First-principles data

With PBE0-D3(BJ), we obtain for gaseous Co(Me-amd)3 (Me-amd: N,N'-dimethylacetamidinato) a shortest Co–N bond distance between the central atom and a ligand of 1.928 Å, a largest Co-N separation between central Co and a ligand N of 1.933 Å, a central Co atomic charge from intrinsic atomic orbitals of 1.17 e and a QTAIM atomic charge q(Co) at the central atom of 1.33 e. With ωB97X-D3(BJ), we obtain for gaseous Co(tmeda)⁻ (triplet, in loosely held pieces, anion of: (tetramethylethylenediamine)cobalt) a smallest Co–N separation of 4.631 Å.